According to PET-OMat-S (machine-learned potential), ScGeTe (P4/nmm) has a ΔE_f of -0.80 eV per atom. At the PBEsol level, CaLaAgSe3 (P21/m) shows a ΔE_f of -1.49 eV per atom. According to PBEsol, La5AgPb3 (P63/mcm) has a ΔE_f of -0.55 eV per atom. According to PET-OMAD-S+D3(BJ) (machine-learned potential), a nanosheet of Sb6STe8 (Cm) (1 layer thick) has a ΔE_f of 0.00 eV per atom. At the r2SCAN level, Ga2PSb (C2/m) shows a ΔE_f of 0.01 eV per atom. According to LDA, Zr2TiPd4Sb4 (I-42m) (remark: doubtful: it includes the strain energy of another functional's geometry) has a ΔE_f of -0.67 eV per atom. At the rev-vdW-DF2 level, NbW3Mo2 (Imma) (remark: doubtful: it includes the strain energy of another functional's geometry) shows a ΔE_f of -0.06 eV per atom. According to HSE06, beryllium diphosphide (C2/c) (remark: doubtful: it includes the strain energy of another functional's geometry) has a ΔE_f of -0.41 eV per atom.